First-principles data

rearranged amorphous Si3N4 with NH2 and NH groups, one impact of a neutral 25 eV H atom, incident along the normal, aimed at a point 0.1 Å from the highest Si atom, on a line that passes 0.60 Å from H 0.7 Å above the top and 0.66 Å from N at the top, slab at 0 K, at the moment of the greatest force on the projectile by r²SCAN (remark: not checked against measurements; one trajectory, not a mean; a learned potential made the glass) → potential energy (relative to the slab at rest and the projectile far away) 18.69 eV
Si(100)-(2×1), with one Br on each dimer atom, one impact of a neutral 5 eV F atom, incident along the normal, aimed at a point 0.1 Å from the highest Si atom, on a line that passes 0.77 Å from Br 2.1 Å above the top and 0.10 Å from Si at the top, slab at 0 K, at the moment of the greatest force on the projectile by r²SCAN (remark: not checked against measurements; one trajectory, not a mean) → potential energy (relative to the slab at rest and the projectile far away) 2.80 eV
fluorinated monoclinic HfO2 ((-111) face) with 18.3 F per nm², after substitution of 2 F for O at 4.6 per nm², one impact of a neutral 25 eV Ar atom, at normal incidence, lateral offsets 0.85 Å from F (2.1 Å down from the top) and 1.61 Å from Hf (2.9 Å down from the top), surface at 0 K, at F_max on the projectile by PBEsol on r²SCAN geometries (remark: not checked against measurements; one trajectory, not a mean) → potential energy (relative to the slab at rest and the projectile far away) 6.79 eV
AlN(0001), with NH2 on three in four of the top Al atoms and NH3 on the rest, one impact of a neutral 25 eV Ar atom, incident along the normal, on a line that passes 0.88 Å from H 0.5 Å above the top and 0.77 Å from H 0.3 Å above the top, slab at 0 K, at the moment of the greatest force on the projectile by r²SCAN (remark: not checked against measurements; one trajectory, not a mean) → potential energy (relative to the slab at rest and the projectile far away) 9.20 eV
reconstructed amorphous Al2O3 with F, one impact of a neutral 35 eV Ar atom, polar angle 0°, aim offset 0.1 Å from the middle of the largest open gap between the top atoms, incoming line 0.39 Å from Al (1.4 Å below top) and 1.55 Å from O (0.9 Å below top), 0 K substrate, at the moment the projectile feels the largest force by PBEsol on r²SCAN geometries (remark: not checked against measurements; one trajectory, not a mean; a learned potential made the glass) → potential energy (relative to the slab at rest and the projectile far away) 17.91 eV